Computed values

- CHF2CFOCH2CF3⁺ + F + 2e⁻ channel in electron ionization of gaseous CF3CH2OCF2CHF2, parent molecule: 1,1,2,2-tetrafluoroethyl 2,2,2-trifluoroethyl ether: PBE0-D3(BJ)//ωB97X-D3(BJ) thermochemical threshold at 0 K 12.68 eV